r²SCAN run on BaCa2Y6O12 (P-6) finished: static dielectric constant κ = 21.6